Simulation summary

At the SevenNet-l3i5 (machine-learned potential) level, the Ga2AlP3(100) surface (I-4m2, No. 119) (5.8 Å film) shows a surface energy of 0.82 J m-2. At the SevenNet-l3i5 (machine-learned potential) level, the (001) surface of orthorhombic SrSnO3 (Pnma) (11.6 Å film) shows a surface energy of 1.10 J m-2. According to LDA, the Cu3In2AlO6(100) surface (C2/m, No. 12) (21.4 Å film) (remark: doubtful: it includes the strain energy of another functional's geometry) has a surface energy of 2.11 J m-2. According to r²SCAN, the (110) surface of Cd2Sn3O8 (C2/m) (10.9 Å film) has a surface energy of 1.17 J m-2. According to GGA-PBEsol, the monoclinic HfO2(010) surface (10.3 Å film) (remark: doubtful: it includes the strain energy of another functional's geometry) has a surface energy of 2.79 J m-2. At the GGA-PBE level, the MnMoO4(001) surface (P2/c, No. 13) (4.7 Å film) (remark: not the ground state; doubtful: it includes the strain energy of another functional's geometry) shows a surface energy of 0.57 J m-2. According to SevenNet-l3i5 (machine-learned potential), the PtS(101) surface (P42/mmc, No. 131) (12.1 Å film) has a surface energy of 0.65 J m-2. At the GGA-PBEsol level, the tetragonal SnF2(001) surface (8.2 Å film) shows a surface energy of 0.11 J m-2. At the GGA-PBE level, the HfSnSe4(001) surface (I41/a, No. 88) (6.9 Å film) shows a surface energy of 0.30 J m-2. At the GGA-PBE level, the TaVH(010) surface (Cm, No. 8) (8.1 Å film) (remark: doubtful: it includes the strain energy of another functional's geometry) shows a surface energy of 2.66 J m-2. At the GGA-PBE level, the Sr2Pb3(100) surface (P4/mbm, No. 127) (16.9 Å film) shows a surface energy of 0.48 J m-2. At the PET-MAD-S 1.6 (machine-learned potential) level, the ordered Mg0.5Zn0.5O(11-20) surface (P3m1, No. 156) (8.2 Å film) shows a surface energy of 1.35 J m-2. According to LAK, the BeTe(110) surface (F-43m, No. 216) (11.9 Å film) (remark: doubtful: it includes the strain energy of another functional's geometry) has a surface energy of 0.43 J m-2. According to GGA-PBE, the AlBNP(010) surface (Cm, No. 8) (6.1 Å film) (remark: doubtful: it includes the strain energy of another functional's geometry) has a surface energy of 0.61 J m-2. At the GGA-PBE level, the (100) surface of TiO2-II (Pbcn) (9.0 Å film) shows a surface energy of 1.13 J m-2. When TiO2 (rutile, P42/mnm) is measured, the mean surface energy is 2.2 J/m² (calorimetry). At the GGA-PBEsol level, the (10-10) surface of Na2LiGa3S3Se3 (P31m) (5.6 Å film) (remark: doubtful: it includes the strain energy of another functional's geometry) shows a surface energy of 0.23 J m-2. According to GGA-PBE, the orthorhombic SrCuO2(001) surface (8.0 Å film) has a surface energy of 0.68 J m-2. According to GGA-PBEsol, the CdHgBe2S4(11-20) surface (P3m1, No. 156) (5.6 Å film) has a surface energy of 0.25 J m-2. At the MEAM (force field) level, the (110) surface of CoNiAl2 (P4/mmm) (9.9 Å film) shows a surface energy of 1.49 J m-2. According to PET-OMat-S (machine-learned potential), the (100) surface of PdNiGeSi (Pmn21) (10.1 Å film) has a surface energy of 1.20 J m-2. At the EAM (force field) level, the CoNi2Al2(010) surface (Imm2, No. 44) (5.3 Å film) shows a surface energy of 2.41 J m-2. At the PBEsol+D3(BJ) level, the MgPbO2(100) surface (P4/nmm, No. 129) (8.0 Å film) (remark: doubtful: it includes the strain energy of another functional's geometry) shows a surface energy of 1.38 J m-2. According to WC, the BeGeAs2(11-20) surface (R3m, No. 160) (3.8 Å film) (remark: doubtful: it includes the strain energy of another functional's geometry) has a surface energy of 0.75 J m-2. According to GGA-PBE, the PtPb4(100) surface (P4/nbm, No. 125) (13.4 Å film) (remark: doubtful: it includes the strain energy of another functional's geometry) has a surface energy of 0.49 J m-2. According to GGA-PBEsol, the SrVN2(010) surface (P21/c, No. 14) (11.0 Å film) has a surface energy of 1.52 J m-2. According to optB88-vdW, the MnP-type RhGe(100) surface (8.5 Å film) (remark: doubtful: it includes the strain energy of another functional's geometry) has a surface energy of 2.02 J m-2. According to PBE+SOC, the Pt(001) surface (Fm-3m, No. 225) (3.9 Å film) (remark: doubtful: it includes the strain energy of another functional's geometry) has a surface energy of 1.79 J m-2. Measurements on Pt (Fm-3m) find a mean surface energy of 2.28 J/m² (at the melting point). At the LAK level, the tetragonal gamma-LiAlO2(001) surface (6.3 Å film) (remark: doubtful: it includes the strain energy of another functional's geometry) shows a surface energy of 1.84 J m-2. According to MACE-MPA-0 (machine-learned potential), the (110) surface of beta-brass (CuZn) (Pm-3m) (8.2 Å film) has a surface energy of 1.02 J m-2. According to GGA-PBEsol, the ordered Mg0.6Zn0.4O(100) surface (C2/m, No. 12) (17.3 Å film) has a surface energy of 2.66 J m-2. At the GGA-PBE level, the L10 NiFe(110) surface (3.6 Å film) shows a surface energy of 2.28 J m-2. According to rigid-ion Morse (force field), the (100) surface of rutile-type ZrO2 (P42/mnm) (7.4 Å film) has a surface energy of 2.51 J m-2. As measured, ZrO2 (amorphous) has a mean surface energy of 0.5 J/m² (surface in air, drop solution calorimetry).